First-principles data

With RPBE//r2SCAN+rVV10, we obtain for the reaction Zr* + 4 F* + CH3COOH(g) → Zr vacancy + ZrF3(CH3COO)(g) + HF(g) at a top Zr atom (originally bonded to 6 F) on β-ZrF4(100) surface (1.54 nm² supercell) (remark: r2SCAN+rVV10 missed its lab check on which materials etch) an overall reaction energy per atom removed of 0.98 eV.
With HSE06, we obtain for C on O's site next to Y on Al's site in alpha-Al2O3 (R-3c) (charge -1, spin 1/2, about C1 symmetry, nucleus: O with 4 Al at 1.85 to 2.04 Å, 2.66 Å from the atom with the most spin) an isotropic ¹⁷O hyperfine coupling a of -20.7 MHz, an axial ¹⁷O hyperfine coupling b (A∥ = a + 2b) of -5.88 MHz, a quadrupole coupling eQVzz/h of ¹⁷O of 2.92 MHz, a field-gradient asymmetry η of 0.47, a net spin on the atom (in its Voronoi cell) of 0.037 electrons and a net s spin on the atom (in its PAW sphere) of 0.002 electrons.